compound	symmetry	functional	maximum on-site magnetic moment [Bohr magnetons]	μ_0M [T]	energy change from FM to the most stable non-FM ordering [meV per magnetic atom]
Sc2NiSbO6	P-1	r²SCAN+U+rVV10	1.69	0.00	-0.8